At the r2SCAN with HSE06 band edges level, a vacancy on the O sublattice (V_O) in La6MoO12 in R-3, no. 148 (18f (0.04, 0.18, 0.89)) (remark: further charges may be stable) shows a number of unpaired electrons (q = +2) of 0.00 and a number of unpaired electrons (q = +1) of 1.
According to r2SCAN meta-GGA, the (001) surface plane of Rb2LiLa(BO3)2 in P21/c, no. 14 (top layer BO, then Rb) has a shift of the outer O atoms toward the vacuum, relative to the slab midplane of 0.16 Å and a shift of the outer B atoms toward the vacuum, relative to the slab midplane of -0.15 Å.
According to HSE06 hybrid DFT, the (11-20) surface plane of LiNbO3-type ZnSnO3 in R3c, no. 161 (top layer O, then O and O, from the bulk band edges) has a conduction band minimum below the vacuum level of 5.51 eV.
At the r2SCAN meta-GGA level, the (010) surface plane of YCr6Ge6 in Amm2, no. 38 (top layer 2 Ge, then 2 Cr and, on the other side, top layer YCr2Ge2, then 2 Ge) shows an average surface energy of 1.25 J/m² and an azimuthally averaged mean surface stress (tensile > 0) of 0.4 N/m.
At the DD-RSH-CAM level, a vacancy on the O sublattice (V_O) in ordered Ge0.75Si0.25O2 in P3221, no. 154 (6c position, (x, y, z) = (0.19, 0.55, 0.92)) (remark: further charges may be stable) shows a ZPL for capture of a valence-band hole (initial charge state -1) of 7.88 eV, a Franck-Condon shift dFC for capture of a hole by a center of charge -1 of 1.69 eV, a mean phonon energy Eph for capture of a hole by the -1 charge state of 65 meV, a classical activation energy for non-radiative capture of a hole by the defect with charge -1 of 5.67 eV, an emission peak energy for radiative hole capture in charge state -1 of 6.19 eV and a PL FWHM (300 K, hole capture, initial charge -1) of 0.85 eV.
According to r2SCAN meta-GGA, the (112) surface plane of Sr3AlO4F in I4/mcm, no. 140 (top layer half a layer of Sr4O2, then 2 O) has an isotropic part of the surface stress tensor (positive for tension) of -0.2 N/m.
According to r2SCAN meta-GGA, the (01-12) surface plane of LaSc(PO4)2 in P-3m1, no. 164 (top layer 2 O, then O) has a surface energy σ of 0.85 J/m².
According to r2SCAN+rVV10 with HSE06 band edges, Si on Al's site in Sr3AlAs3 in Cmce (in the growth that favours it most) (remark: further charges may be stable) has a formation energy at the VBM for charge state +1 of -0.37 eV.